At the r2SCAN, from the optical spectrum level, Pd3Ga2Al3Si (Imm2) shows a plasma energy of the free electrons of 7.18 eV. According to r2SCAN, from the optical spectrum, Zr3NiO (Cmcm) has a plasma energy of the free electrons of 3.29 eV. At the r2SCAN+rVV10, from the optical spectrum level, Li2PtBi (F-43m) shows a plasma energy of the free electrons of 5.91 eV. At the r2SCAN+rVV10, from the optical spectrum level, AcBiI (Cmcm) shows a plasma energy of the free electrons of 3.17 eV. At the r2SCAN, from the optical spectrum level, Ni2GaAl2Si (P-4m2) shows a plasma energy of the free electrons of 7.10 eV. According to PBEsol, from the optical spectrum, LiTi2O4 (Imm2) (wavelength: 633, thickness: 200) has a plasma energy of the free electrons of 3.08 eV. According to r2SCAN, from the optical spectrum, ScO (Fm-3m) has a plasma energy of the free electrons of 7.74 eV. According to r2SCAN+rVV10, from the optical spectrum, Ni2AsPo2 (P6_3/mmc) has a plasma energy of the free electrons of 5.03 eV. At the r2SCAN, from the optical spectrum level, Pd3ZnIn2 (P-3m1) shows a plasma energy of the free electrons of 7.96 eV. According to r2SCAN, from the optical spectrum, HfZrAsI2 (P3m1) (wavelength: 633, thickness: 10) has a plasma energy of the free electrons of 3.39 eV. According to r2SCAN, from the optical spectrum, BaAg2 (P6/mmm) has a plasma energy of the free electrons of 4.06 eV. According to r2SCAN, from the optical spectrum, RbIr4Si3 (P4/mmm) (wavelength: 633, thickness: 10) has a plasma energy of the free electrons of 4.04 eV. At the r2SCAN, from the optical spectrum level, CaC2-type LuC2 shows a plasma energy of the free electrons of 7.44 eV. According to r2SCAN, from the optical spectrum, Ca3Ni6RuB2 (R-3m) has a plasma energy of the free electrons of 2.95 eV. According to r2SCAN+rVV10, from the optical spectrum, TlGa2S2 (P-6m2) has a plasma energy of the free electrons of 3.61 eV. At the r2SCAN, from the optical spectrum level, Mo6IrSi (Pm-3) (wavelength: 633, thickness: 10) shows a plasma energy of the free electrons of 3.80 eV. According to r2SCAN, from the optical spectrum, Sc3Ti2N5 (I4/mmm) has a plasma energy of the free electrons of 4.86 eV. At the r2SCAN, from the optical spectrum level, Ni3S8 (R-3) (wavelength: 633, thickness: 200) shows a plasma energy of the free electrons of 2.65 eV. At the r2SCAN, from the optical spectrum level, Zr5ZnSb3 (P6_3/mcm) shows a plasma energy of the free electrons of 2.57 eV. At the PBEsol, from the optical spectrum level, LiPtSb (F-43m) (wavelength: 633, thickness: 10) shows a plasma energy of the free electrons of 7.04 eV. According to r2SCAN, from the optical spectrum, Y2CuAl (Fm-3m) has a plasma energy of the free electrons of 3.07 eV. At the r2SCAN, from the optical spectrum level, HfNbTe (P4/nmm) (wavelength: 633, thickness: 10) shows a plasma energy of the free electrons of 2.92 eV. At the r2SCAN, from the optical spectrum level, Pd6Tl2B (Fm-3m) shows a plasma energy of the free electrons of 4.13 eV. According to r2SCAN, from the optical spectrum, Sr2TiNbO5S (P4mm) has a plasma energy of the free electrons of 2.94 eV.